* tetragonal MgPd4Sb2 (space group P4/mmm, no. 123): DFT-r2SCAN bare intraband plasma frequency ħω_p 6.45 eV, energy of the lowest plasmon mode 15.03 eV, plasmonic quality factor −ε1/ε2 at 633 nm 0.95, solar absorptivity of the opaque material 34 %, visible light transmittance of a 10 nm film 65 %, hyperbolic bandwidth 0.00 eV
* triclinic CuGaCOCl4 (space group P-1, no. 2): r2SCAN+rVV10 ⟨V_Bader⟩(Cu) 14.3 Å^3, ⟨V_Bader⟩(Ga) 10.9 Å^3, ⟨V_Bader⟩(C) 11.9 Å^3, ⟨V_Bader⟩(O) 18.8 Å^3, ⟨V_Bader⟩(Cl) 31.1 Å^3
* tetragonal SrCu2Ge2 (space group I4/mmm, no. 139): DFT-r2SCAN bulk modulus B0 80 GPa
* orthorhombic Zr3PtC (space group Cmcm, no. 63): DFT-r2SCAN wavelength of the dip in reflectivity 390 nm, reflectance at the dip 35 %
* Ba3In2Ge2 (space group Immm): DFT-r2SCAN 44 component of the elastic stiffness tensor in Voigt notation 18.7 GPa, 55 component of the elastic stiffness tensor in Voigt notation 14.1 GPa, 66 component of the elastic stiffness tensor in Voigt notation 27.6 GPa
* monoclinic Na3BiPu2Se6 (space group C2/m, no. 12): r2SCAN+rVV10 electron effective mass m* 20.00 m₀
* hexagonal Ta2PtGa3 (space group P6_3/mmc, no. 194): DFT-r2SCAN number of 5d electrons per tantalum atom in filled states 4.1, occupied Ta 5d band centre relative to EF -2.23 eV, number of 5d electrons per platinum atom in filled states 8.9, occupied Pt 5d band centre relative to EF -4.52 eV, number of 4s electrons per gallium atom in filled states 0.9, occupied Ga 4s band centre relative to EF -8.23 eV
* monoclinic Mg2Pd4Zn3 (space group C2/m, no. 12): DFT-r2SCAN electric field gradient (EFG) Vzz at magnesium nuclei 0.84 ×10²¹ V/m², EFG asymmetry parameter η at the Mg site 0.09, absolute value of eQV_zz/h at the magnesium nucleus 4.06 MHz, highest nuclear quadrupole resonance frequency of magnesium 1.22 MHz
* triclinic Mg3V4(PO4)6 (space group P-1, no. 2): r2SCAN+U nearest-neighbour bond length d(P–O) 1.49 Å, nearest-neighbour bond length d(V–O) 1.90 Å, nearest-neighbour bond length d(Mg–O) 1.99 Å
* KNiUS4 (space group P21/m): DFT-r2SCAN 3d-projected local density of states at the Fermi level per eV per nickel atom 0.23, 6d-projected local density of states at the Fermi level per eV per uranium atom 0.033, 5f-projected local density of states at the Fermi level per eV per uranium atom 0.79, 3p-projected local density of states at the Fermi level per eV per sulfur atom 0.072
* rhombohedral NaLi2VF6 (space group R3, no. 146): r2SCAN+U net spin moment 0.20 μB per atom
* orthorhombic Ni2(O3)(SO4) (space group Pmn2_1, no. 31): r2SCAN+U calculated bandgap 2.68 eV